compound & space group & system & method & remark & result \\
\hline
amorphous In-Ga-Zn oxide (In:Ga:Zn = 2:1:1) & - & O atom (bonded to 1 Ga and 3 Zn at 1.84 to 2.49 Å), defect-free, quenched sample 3 & r2SCAN & such values missed their lab check; a learned potential made the glass & quadrupole coupling C_Q of ¹⁷O 4.35 MHz; field-gradient asymmetry η 0.54 \\
amorphous InGaZnO4 with 6.9 OH per nm² & - & surface Ga atom (bonded to 4 O, and to O of the adsorbate; 2.4 Å below the adsorbate-free surface's top heavy atom) beside reacted hexafluoroacetylacetone (enol) (split into C5HF6O2 (on Ga) and H (on O)), coverage 0.86 per nm² & r²SCAN ΔSCF on r²SCAN+rVV10 geometries & its lab check passed, but had no case like this; one small patch, and a learned potential made the glass; the surface is metastable, as it has a lower form; other products may be lower & core-level Ga 2p3/2 binding-energy shift (relative to the substrate's own line) 0.64 eV; initial-state part of the Ga 2p3/2 shift (relative to the substrate's own line) 0.45 eV; final-state (screening) part of the Ga 2p3/2 shift (relative to the substrate's own line) 0.19 eV \\
gas-phase electron-impact dissociative ionization (InF$_3$)2 + e⁻ → InF$_3$⁺ + InF$_3$ + 2e⁻ & - & - & B2GP-PLYP-D3(BJ)//ωB97X-D3(BJ) & not checked against measurements & thermochemical threshold energy at 0 K 15.30 eV \\
GaN (gallium mononitride) & P6$_3$mc & B4 structure, uniaxial strain ε$_{zz}$ with z ⊥ (10$\bar{1}$0), ε$_{xx}$ = ε$_{yy}$ = 0 & HSE06 on r²SCAN geometries & on a coarse k-mesh that may miss the band edges & band gap (at r2SCAN's highest stress) 1.59 eV \\